When V2RuIrO8 in P2/m is calculated with DFT (LDA), the mean density of states in a window of roughly ±0.4 eV centred on E_F is 0.632 states/eV per atom, the spin polarization P close to the Fermi level is -1.28 % and the E_mix (ref. Ru3IrO8 and V3IrO8, both P2/m) is 17.31 meV/atom.
When a neutral Al vacancy (site 4 of 4) in GaAl2N3 in Cm (36-atom cell) is calculated with DFT-PBEsol, the maximum local spin moment is 0.454 Bohr magnetons.
When Ga substituting for Nb in a sheet of NbMoSe4 (25% Ga) is calculated with GFN1-xTB (tight binding), the mean density of states in a window of roughly ±0.4 eV centred on E_F is 0.580 states/eV per atom.
We ran PET-MAD-S 1.6 (machine-learned potential) on CuPt-ordered InAlP2 in #160 and found that its V/N is 23.0 Å3/atom.